Compound & Symmetry & System & Method & Remark & Result \\
\hline
Li2MgPb & Fm-3m & neutral V_Mg defect, 32-atom cell & DFT-PBEsol & doubtful & electronic density of states near the Fermi level (within about 0.4 eV) 0.259 states/eV per atom \\
CdZnGa4O8 & F-43m & neutral Zn_Ga defect, 28-atom cell, from the pure elements & DFT-PBEsol & - & defect formation enthalpy ΔH_f 2.92 eV \\
NbS2 & - & two-dimensional structure & DFT-PBE & - & work function Φ 6.09 eV \\
ordered Si0.5Ge2.5N4 & I-4 & - & DFT-PBEsol & - & theoretical density 5.426 g/cm^3; average nearest-neighbor distance 1.807 Å; unit-cell edge length a 6.773 Å; length of lattice vector c 6.715 Å; mean nearest-neighbour (NN) distance of germanium for a coordination number of 4 1.847 Å; mean nearest-neighbour (NN) distance of silicon for a coordination number of 4 1.756 Å \\